Q: What does a learned potential, which relaxed it where DFT didn't give for Na3Sn in Immm?
A: The volume after relaxation with a machine-learning potential only is 27.22 Å^3/atom, the formation energy of the structure optimised solely with a machine-learnt potential is -0.166 eV/atom and the energy above hull after MLIP-only relaxation is 34 meV atom⁻¹.

Task: estimate the a learned potential, which relaxed it where DFT didn't result for PbVS2 in P6_3/mmc.
Answer: volume after relaxation with a machine-learning potential only 19.72 Å^3/atom, formation energy of the structure optimised solely with a machine-learnt potential -0.823 eV/atom and energy above hull after MLIP-only relaxation 25 meV atom⁻¹

Task: estimate the a learned potential, which relaxed it where DFT didn't result for NaAgO2 in Pnma.
Answer: volume after relaxation with a machine-learning potential only 12.67 Å^3/atom, formation energy of the structure optimised solely with a machine-learnt potential -0.709 eV/atom and energy above hull after MLIP-only relaxation 34 meV atom⁻¹

Task: estimate the a learned potential, which relaxed it where DFT didn't result for Zr2GeSb3 in P-4m2.
Answer: volume after relaxation with a machine-learning potential only 22.08 Å^3/atom, formation energy of the structure optimised solely with a machine-learnt potential -0.684 eV/atom and energy above hull after MLIP-only relaxation -2 meV atom⁻¹

Task: estimate the a learned potential, which relaxed it where DFT didn't result for Sr2Pd3Ag in P6_3/mmc.
Answer: volume after relaxation with a machine-learning potential only 20.57 Å^3/atom, formation energy of the structure optimised solely with a machine-learnt potential -0.531 eV/atom and energy above hull after MLIP-only relaxation 18 meV atom⁻¹

Task: estimate the a learned potential, which relaxed it where DFT didn't result for LiGaSiO4 in I-4.
Answer: volume after relaxation with a machine-learning potential only 11.68 Å^3/atom, formation energy of the structure optimised solely with a machine-learnt potential -2.720 eV/atom and energy above hull after MLIP-only relaxation 42 meV atom⁻¹

Task: estimate the the learned potential PET-MAD, at its own relaxed structure and not DFT's result for ScTiIr in Pnma.
Answer: volume after relaxation with a machine-learning potential only 18.16 Å^3/atom, formation energy of the structure optimised solely with a machine-learnt potential -0.829 eV/atom and energy above hull after MLIP-only relaxation -6 meV atom⁻¹

Q: What does a learned potential, which relaxed it where DFT didn't give for LuRu3Si2 in P6/mmm?
A: The volume after relaxation with a machine-learning potential only is 15.57 Å^3/atom, the formation energy of the structure optimised solely with a machine-learnt potential is -0.604 eV/atom and the energy above hull after MLIP-only relaxation is 130 meV atom⁻¹.

Task: estimate the a learned potential, which relaxed it where DFT didn't result for CsRh2PbBi in P4/nmm.
Answer: volume after relaxation with a machine-learning potential only 27.95 Å^3/atom, formation energy of the structure optimised solely with a machine-learnt potential -0.149 eV/atom and energy above hull after MLIP-only relaxation 91 meV atom⁻¹

Q: What does a learned potential, which relaxed it where DFT didn't give for WTc3AlB4 in Imm2?
A: The volume after relaxation with a machine-learning potential only is 10.74 Å^3/atom, the formation energy of the structure optimised solely with a machine-learnt potential is -0.234 eV/atom and the energy above hull after MLIP-only relaxation is 189 meV atom⁻¹.

Task: estimate the a learned potential, which relaxed it where DFT didn't result for ScTi2Se3 in P-3m1.
Answer: volume after relaxation with a machine-learning potential only 18.82 Å^3/atom, formation energy of the structure optimised solely with a machine-learnt potential -1.266 eV/atom and energy above hull after MLIP-only relaxation 211 meV atom⁻¹

Task: estimate the a learned potential, which relaxed it where DFT didn't result for Ca2OF2 in C2/m.
Answer: volume after relaxation with a machine-learning potential only 14.06 Å^3/atom, formation energy of the structure optimised solely with a machine-learnt potential -3.804 eV/atom and energy above hull after MLIP-only relaxation 73 meV atom⁻¹

Q: What does a learned potential, which relaxed it where DFT didn't give for Ba2CaSi in P4/nmm?
A: The volume after relaxation with a machine-learning potential only is 40.23 Å^3/atom, the formation energy of the structure optimised solely with a machine-learnt potential is -0.321 eV/atom and the energy above hull after MLIP-only relaxation is 44 meV atom⁻¹.

Q: What does a learned potential, which relaxed it where DFT didn't give for LuFeScN3 in Imm2?
A: The volume after relaxation with a machine-learning potential only is 11.24 Å^3/atom, the formation energy of the structure optimised solely with a machine-learnt potential is -1.244 eV/atom and the energy above hull after MLIP-only relaxation is 159 meV atom⁻¹.

Q: What does a learned potential, which relaxed it where DFT didn't give for Ge2P in F-43m?
A: The volume after relaxation with a machine-learning potential only is 21.33 Å^3/atom, the formation energy of the structure optimised solely with a machine-learnt potential is 0.052 eV/atom and the energy above hull after MLIP-only relaxation is 69 meV atom⁻¹.

Task: estimate the a learned potential, which relaxed it where DFT didn't result for OsSi2Te2 in P2_1/c.
Answer: volume after relaxation with a machine-learning potential only 20.68 Å^3/atom, formation energy of the structure optimised solely with a machine-learnt potential 0.079 eV/atom and energy above hull after MLIP-only relaxation 325 meV atom⁻¹

Task: estimate the a learned potential, which relaxed it where DFT didn't result for NaRh4Si6 in P-6m2.
Answer: volume after relaxation with a machine-learning potential only 14.33 Å^3/atom, formation energy of the structure optimised solely with a machine-learnt potential -0.507 eV/atom and energy above hull after MLIP-only relaxation 101 meV atom⁻¹

Task: estimate the the learned potential PET-MAD, at its own relaxed structure and not DFT's result for Sc2Zr3Se6 in C2/m.
Answer: volume after relaxation with a machine-learning potential only 21.41 Å^3/atom, formation energy of the structure optimised solely with a machine-learnt potential -1.660 eV/atom and energy above hull after MLIP-only relaxation 95 meV atom⁻¹

Task: estimate the a learned potential, which relaxed it where DFT didn't result for La2SiHI in C2/m.
Answer: volume after relaxation with a machine-learning potential only 25.60 Å^3/atom, formation energy of the structure optimised solely with a machine-learnt potential -1.013 eV/atom and energy above hull after MLIP-only relaxation 49 meV atom⁻¹

Q: What does a learned potential, which relaxed it where DFT didn't give for LiPdSb in Cmcm?
A: The volume after relaxation with a machine-learning potential only is 18.50 Å^3/atom, the formation energy of the structure optimised solely with a machine-learnt potential is -0.616 eV/atom and the energy above hull after MLIP-only relaxation is 31 meV atom⁻¹.

Task: estimate the a learned potential, which relaxed it where DFT didn't result for La3Ru2C2Br2 in Immm.
Answer: volume after relaxation with a machine-learning potential only 22.01 Å^3/atom, formation energy of the structure optimised solely with a machine-learnt potential -0.806 eV/atom and energy above hull after MLIP-only relaxation 137 meV atom⁻¹

Q: What does a learned potential, which relaxed it where DFT didn't give for YPdAuPb in F-43m?
A: The volume after relaxation with a machine-learning potential only is 20.37 Å^3/atom, the formation energy of the structure optimised solely with a machine-learnt potential is -0.670 eV/atom and the energy above hull after MLIP-only relaxation is 65 meV atom⁻¹.

Q: What does a learned potential, which relaxed it where DFT didn't give for Li3Rh4Cd6H3 in I4/mmm?
A: The volume after relaxation with a machine-learning potential only is 13.90 Å^3/atom, the formation energy of the structure optimised solely with a machine-learnt potential is -0.211 eV/atom and the energy above hull after MLIP-only relaxation is 95 meV atom⁻¹.

Q: What does a learned potential, which relaxed it where DFT didn't give for OsBeGe in I4mm?
A: The volume after relaxation with a machine-learning potential only is 12.01 Å^3/atom, the formation energy of the structure optimised solely with a machine-learnt potential is -0.204 eV/atom and the energy above hull after MLIP-only relaxation is -14 meV atom⁻¹.

Q: What does the learned potential PET-MAD, at its own relaxed structure and not DFT's give for Tl8Te7 in I4/m?
A: The volume after relaxation with a machine-learning potential only is 35.09 Å^3/atom, the formation energy of the structure optimised solely with a machine-learnt potential is -0.293 eV/atom and the energy above hull after MLIP-only relaxation is 46 meV atom⁻¹.

Task: estimate the the learned potential PET-MAD, at its own relaxed structure and not DFT's result for PbZnI4 in Cm.
Answer: volume after relaxation with a machine-learning potential only 42.82 Å^3/atom, formation energy of the structure optimised solely with a machine-learnt potential -0.701 eV/atom and energy above hull after MLIP-only relaxation 41 meV atom⁻¹

Task: estimate the a learned potential, which relaxed it where DFT didn't result for LiY2Ir2I2 in P-3m1.
Answer: volume after relaxation with a machine-learning potential only 26.29 Å^3/atom, formation energy of the structure optimised solely with a machine-learnt potential -1.049 eV/atom and energy above hull after MLIP-only relaxation 107 meV atom⁻¹

Task: estimate the a learned potential, which relaxed it where DFT didn't result for AgPbO3 in R3c.
Answer: volume after relaxation with a machine-learning potential only 13.30 Å^3/atom, formation energy of the structure optimised solely with a machine-learnt potential -0.439 eV/atom and energy above hull after MLIP-only relaxation 167 meV atom⁻¹

Task: estimate the a learned potential, which relaxed it where DFT didn't result for CsRh2BiTe in P4/nmm.
Answer: volume after relaxation with a machine-learning potential only 27.20 Å^3/atom, formation energy of the structure optimised solely with a machine-learnt potential -0.376 eV/atom and energy above hull after MLIP-only relaxation 144 meV atom⁻¹

Q: What does a learned potential, which relaxed it where DFT didn't give for CuNbS2 in Pnma?
A: The volume after relaxation with a machine-learning potential only is 16.28 Å^3/atom, the formation energy of the structure optimised solely with a machine-learnt potential is -0.949 eV/atom and the energy above hull after MLIP-only relaxation is 42 meV atom⁻¹.

Q: What does a learned potential, which relaxed it where DFT didn't give for CsZnGaGe4Te2 in Amm2?
A: The volume after relaxation with a machine-learning potential only is 27.64 Å^3/atom, the formation energy of the structure optimised solely with a machine-learnt potential is -0.258 eV/atom and the energy above hull after MLIP-only relaxation is 168 meV atom⁻¹.

Q: What does a learned potential, which relaxed it where DFT didn't give for LuIr3Be2 in P6/mmm?
A: The volume after relaxation with a machine-learning potential only is 13.97 Å^3/atom, the formation energy of the structure optimised solely with a machine-learnt potential is -0.654 eV/atom and the energy above hull after MLIP-only relaxation is 64 meV atom⁻¹.